crystal & symmetry & system & theory & r2SCAN+U BTE 4ph share of heat-carrying phonon scattering at room temperature [%] & thermal-conductivity-weighted median phonon mean free path Λ50 at room temperature (Boltzmann transport, r2SCAN with Hubbard U) [nm] \\
\hline
MnZrB2O6 & No. 148 & temperature: 300 & r2SCAN+U & 5.0 & 23.1 \\